Calculated properties

Compound & System & Theory & Remark & Linear strain dependence of the formation energy under in-plane biaxial tension on (001), defect charge +4, Fermi level pinned at the valence band edge [meV/%] & Strain derivative of the defect formation energy under uniaxial tension along [100], charge state +4, Fermi level at the VBM [meV/%] \\
\hline
monoclinic hafnium(IV) oxide & nearest-neighbor F$_{\mathrm{O}}$–C$_{\mathrm{O}}$ pair, most favourable atomic arrangement for each defect charge & HSE06 & the pair may not be bound; the supercell may bias an open shell's anisotropy; not checked against measurements & -39 & 71 \\